DFT results

r²SCAN run on Nd10Au3As8O10 (I4/m, no. 87) finished: free-carrier plasma frequency = 2.75 eV, square root of the mean-square Fermi velocity = 10.8 ×10⁵ m/s, bulk resistivity × electron mean free path = 70.0 ×10⁻¹⁶ Ω m², ωp,min = 0.13 eV, maximum plasma frequency = 3.37 eV, resistivity–mean free path product along the best axis = 46.7 ×10⁻¹⁶ Ω m²